Simulation summary

When a Ti interstitial (Tiᵢ) in ordered In₀.₇₅Al₀.₂₅As (P4̄3m) (an ordered alloy, in the growth that favours it most, with chemical potentials relative to the elements of -1.46 eV for Ti) is calculated with r2SCAN+rVV10 with HSE06 band edges (remark: a lower state may be missing; not checked against measurements), the formation energy (charge +3, Fermi level at VBM) is 0.81 eV, the formation energy (charge +2, Fermi level at VBM) is 1.31 eV, the formation energy (charge +1, Fermi level at VBM) is 1.99 eV and the midgap formation energy is 2.35 eV. We ran r2SCAN with HSE06 band edges on an Ar interstitial (Arᵢ) in cassiterite (tin(IV) oxide) (in the growth that favours it most, with chemical potentials relative to the elements of 0 eV for Ar) (remark: a lower state may be missing; not checked against measurements) and found that its formation energy (charge +2, Fermi level at VBM) is 5.16 eV, its formation energy (charge +1, Fermi level at VBM) is 6.39 eV, its formation energy (charge 0, Fermi level at VBM) is 7.59 eV and its midgap formation energy is 7.59 eV. We ran r2SCAN with HSE06 band edges on a Sc-for-Si substitution (Sc_Si) in α-quartz silicon(IV) oxide (in the growth that favours it most, with chemical potentials relative to the elements of -8.22 eV for Sc and -6.86 eV for Si) (remark: not converged with the cell's size; an unsure finite-size correction; not checked against measurements) and found that its formation energy (charge +3, Fermi level at VBM) is 2.71 eV. We ran r2SCAN+rVV10 with HSE06 band edges on a Zr-for-In substitution (Zr_In) in zinc-blende indium monoarsenide (F4̄3m) (in the growth that favours it most, with chemical potentials relative to the elements of -2.44 eV for Zr and -0.45 eV for In) (remark: not checked against measurements) and found that its formation energy (charge +1, Fermi level at VBM) is 1.16 eV and its midgap formation energy is 1.38 eV. When a H-for-O substitution (H_O) in α-tellurium(IV) oxide (in the growth that favours it most, with chemical potentials relative to the elements of -0.77 eV for H and -1.58 eV for O) is calculated with r2SCAN with HSE06 band edges (remark: not checked against measurements), the formation energy (charge +1, Fermi level at VBM) is -0.39 eV, the formation energy (charge 0, Fermi level at VBM) is 2.74 eV, the formation energy (charge -1, Fermi level at VBM) is 5.44 eV and the midgap formation energy is 1.69 eV. We ran r2SCAN with HSE06 band edges on an Ag interstitial (Agᵢ) in polar orthorhombic zirconium(IV) oxide (in the growth that favours it most, with chemical potentials relative to the elements of 0 eV for Ag) (remark: a lower state may be missing; not checked against measurements) and found that its formation energy (charge +3, Fermi level at VBM) is 0.25 eV, its formation energy (charge +2, Fermi level at VBM) is 1.24 eV, its formation energy (charge +1, Fermi level at VBM) is 2.68 eV, its formation energy (charge 0, Fermi level at VBM) is 7.07 eV, its formation energy (charge -1, Fermi level at VBM) is 11.10 eV and its midgap formation energy is 5.43 eV. When a C-for-O substitution (C_O) in hexagonal lanthanum sesquioxide (on the 1a site with 6 La + 6 O neighbours at a mean 2.94 Å, in the growth that favours it most, with chemical potentials relative to the elements of -0.39 eV for C and -6 eV for O) is calculated with r2SCAN with HSE06 band edges (remark: not checked against measurements), the formation energy (charge +4, Fermi level at VBM) is -7.74 eV, the formation energy (charge +3, Fermi level at VBM) is -5.25 eV, the formation energy (charge +2, Fermi level at VBM) is -2.96 eV, the formation energy (charge +1, Fermi level at VBM) is -0.03 eV, the formation energy (charge 0, Fermi level at VBM) is 2.72 eV and the formation energy (charge -1, Fermi level at VBM) is 5.71 eV. We ran r2SCAN with HSE06 band edges on Mn on Hf's site in monoclinic HfO2 (P21/c) (in the growth that favours it most, with chemical potentials relative to the elements of -2.88 eV for Mn and -8.09 eV for Hf) (remark: a lower state may be missing; not checked against measurements) and found that its formation energy (charge +3, Fermi level at VBM) is 1.15 eV. When a Hf-for-Ge substitution (Hf_Ge) in hexagonal germanium(IV) oxide (in the growth that favours it most, with chemical potentials relative to the elements of -6.41 eV for Hf and 0 eV for Ge) is calculated with r2SCAN with HSE06 band edges + a polaron self-interaction correction (remark: not checked against measurements), the formation energy (charge +1, Fermi level at VBM) is 0.56 eV. When a Cr-for-Ti substitution (Cr_Ti) in anatase (titanium(IV) oxide) (in the growth that favours it most, with chemical potentials relative to the elements of -4.49 eV for Cr and -7.8 eV for Ti) is calculated with r2SCAN with HSE06 band edges (remark: not checked against measurements), the formation energy (charge +2, Fermi level at VBM) is -1.99 eV, the formation energy (charge +1, Fermi level at VBM) is -0.84 eV, the formation energy (charge 0, Fermi level at VBM) is 0.73 eV and the formation energy (charge -1, Fermi level at VBM) is 2.83 eV. When a Ce-for-B substitution (Ce_B) in hexagonal boron nitride (in the growth that favours it most, with chemical potentials relative to the elements of -1.67 eV for Ce and -0.91 eV for B) is calculated with r2SCAN+rVV10 with HSE06 band edges (remark: not converged with the cell's size; an unsure finite-size correction; not checked against measurements), the formation energy (charge -3, Fermi level at VBM) is 21.24 eV. When a Ta interstitial (Taᵢ) in beta-carborundum (with the pure elements as reservoirs) is calculated with DFT-HSE06 (remark: a lower state may be missing; an unsure finite-size correction; a hybrid suits this metal reservoir poorly; not checked against measurements), the formation energy (charge +5, Fermi level at VBM) is 5.33 eV.